Calculations on a sheet of CuO with rVV10 yield an electron work function of 5.1 eV.
With optB88-vdW, we obtain for a sheet of HfSeTe (+1.2% biaxial strain in its plane) an electron work function of 5.0 eV.
With PBEsol, we obtain for a two-dimensional crystal of TiZrHfSe6 an electron work function of 5.3 eV.
With PBE, we obtain for a two-dimensional crystal of VMn2SbTe5 (remark: doubtful) an electron work function of 4.9 eV.